Within B3LYP-D4/C-PCM with no outer waters, [OsO4(OH)]⁻(aq) (trigonal bipyramidal, singlet) is found to have a shortest bond length from Os to oxo of 1.726 Å, a longest bond length from Os to oxo of 1.738 Å and a length of the Os–O(H) bond of 2.132 Å.